[r²SCAN+rVV10] free-standing rock-salt (Fm-3m) ZnO(110) slab with 10 cation layers, 2×2 cell, with 3 H2O taken up on each face per 51 Å² cell (remark: not checked against measurements): tensile surface stress along the 6.02 Å in-plane lattice vector (compression negative) = -1.98 N/m, surface stress perpendicular to the 6.02 Å cell edge (tensile positive) = -1.21 N/m, absolute off-diagonal component of the surface stress tensor, with one axis along the 6.02 Å cell edge = 0.15 N/m